DFT results

Calculations on BaAgCrTeO6 [F-43m] with HSE06 yield a calculated VBM–CBM gap of 2.13 eV.
Calculations on Ag2LiSbS4 [Pmn2_1] with HSE06 yield a calculated VBM–CBM gap of 1.72 eV.
Calculations on magnesium gallate [Imma] with GW (G0W0@r²SCAN) yield a calculated VBM–CBM gap of 5.46 eV.
Calculations on LiCuAl7O14H5 [R3m] with HSE06 yield a calculated VBM–CBM gap of 4.08 eV.